Computed values

Cu₄BaP₂ in R3̄m, (101̄1)-oriented surface, 3.4-Å-thick slab by r2SCAN -> specific surface energy 1.1 J/m²
Ni₅CoRh₄ in C2/m, (100)-oriented surface, 6.4-Å-thick slab by r²SCAN+rVV10 (remark: doubtful: it includes the strain energy of another functional's geometry) -> specific surface energy 2.7 J/m²
MgSbSe₂Br in C2/m, (110)-oriented surface, 11.3-Å-thick slab by r2SCAN -> specific surface energy 0.3 J/m²
AlFe in Imma, (001)-oriented surface, 12.3-Å-thick slab by PET-OMat-S (machine-learned potential) -> specific surface energy 1.6 J/m²
Ni2Sn3 in P63/mmc, (0001) surface, 12.4 Å film by r2SCAN -> specific surface energy 0.9 J/m²
V3W5 in P4/mmm, (110) surface, 8.7 Å film by r²SCAN+SOC (remark: doubtful: it includes the strain energy of another functional's geometry) -> specific surface energy 3.3 J/m²
Al₆Cu₅Ni in Cmmm, (010)-oriented surface, 18.5-Å-thick slab by r2SCAN -> specific surface energy 1.0 J/m²
NpBr₃ in P6₃/m, (0001)-oriented surface, 4.4-Å-thick slab by r2SCAN (remark: doubtful: it includes the strain energy of another functional's geometry) -> specific surface energy 0.0 J/m²
Sn₂Ru₂Mg in P4/mbm, (100)-oriented surface, 7.4-Å-thick slab by r2SCAN -> specific surface energy 1.9 J/m²
InIrY₂ in P4/mmm, (110)-oriented surface, 9.7-Å-thick slab by r2SCAN -> specific surface energy 1.1 J/m²
YInSn in P3m1, (11-20) surface, 9.1 Å film by vdW-DF-cx (remark: doubtful: it includes the strain energy of another functional's geometry) -> specific surface energy 0.7 J/m²
SnIn₂S in I4̄2d, (110)-oriented surface, 6.6-Å-thick slab by r2SCAN -> specific surface energy 0.4 J/m²
CoW in P6₃/mmc, (101̄0)-oriented surface, 12.4-Å-thick slab by HSE06 (remark: doubtful: it includes the strain energy of another functional's geometry) -> specific surface energy 3.3 J/m²
SrI₂ in Pbca, (010)-oriented surface, 22.7-Å-thick slab by r2SCAN -> specific surface energy 0.2 J/m²
ZnNi₈Co₂ in C2/m, (100)-oriented surface, 6.1-Å-thick slab by PBEsol+SOC -> specific surface energy 3.0 J/m²
MgSrBa₂ in P4mm, (110)-oriented surface, 12.0-Å-thick slab by HSE06 (remark: doubtful: it includes the strain energy of another functional's geometry) -> specific surface energy 0.3 J/m²
Y2Rh2Zn in Immm, (010) surface, 8.7 Å film by PET-OMat-S (machine-learned potential) -> specific surface energy 1.3 J/m²
Ni₆Fe in R3̄, (101̄1)-oriented surface, 12.3-Å-thick slab by SevenNet-0 (machine-learned potential) -> specific surface energy 2.1 J/m²
Sn₂CuPdLa in P2₁/m, (100)-oriented surface, 9.1-Å-thick slab by PET-OMat-S (machine-learned potential) -> specific surface energy 0.9 J/m²
PdMgF₄ in Cmmm, (010)-oriented surface, 6.7-Å-thick slab by PBEsol -> specific surface energy 0.5 J/m²
NiK₃O₂ in P4₂/mnm, (100)-oriented surface, 12.0-Å-thick slab by HSE06 (remark: doubtful: it includes the strain energy of another functional's geometry) -> specific surface energy 0.6 J/m²
InAgY₄ in P4/mmm, (110)-oriented surface, 10.0-Å-thick slab by PET-OMat-S (machine-learned potential) -> specific surface energy 0.8 J/m²
Cu₂Nb₃ in I4/mmm, (110)-oriented surface, 4.6-Å-thick slab by r2SCAN -> specific surface energy 2.0 J/m²
GaRh₃ in Pmmn, (100)-oriented surface, 8.7-Å-thick slab by PET-OMat-S (machine-learned potential) -> specific surface energy 1.6 J/m²
AlGa₄Sb₅ in I4̄, (100)-oriented surface, 19.4-Å-thick slab by HSE06 (remark: doubtful: it includes the strain energy of another functional's geometry) -> specific surface energy 0.8 J/m²
CuP4 in P21/c, (010) surface, 9.7 Å film by HISS (remark: doubtful: it includes the strain energy of another functional's geometry) -> specific surface energy 0.6 J/m²
MnFe2Ni3 in P4/nmm, (100) surface, 10.4 Å film by HSE06 (remark: doubtful: it includes the strain energy of another functional's geometry) -> specific surface energy 1.5 J/m²
PdPtMn₂ in Pmmm, (110)-oriented surface, 4.4-Å-thick slab by PBEsol (remark: not the ground state) -> specific surface energy 1.6 J/m²
TlFrCl₃ in Fm3̄m, (110)-oriented surface, 15.6-Å-thick slab by r2SCAN -> specific surface energy 0.1 J/m²
Cd₃MgSTe₃ in R3m, (112̄0)-oriented surface, 4.5-Å-thick slab by HISS (remark: doubtful: it includes the strain energy of another functional's geometry) -> specific surface energy 0.2 J/m²
NbIr2 in I41/amd, (001) surface, 12.0 Å film by LDA (remark: doubtful: it includes the strain energy of another functional's geometry) -> specific surface energy 3.7 J/m²
AgS₂ in Pa3̄, (001)-oriented surface, 6.1-Å-thick slab by PET-OMAD-S (machine-learned potential) -> specific surface energy 0.2 J/m²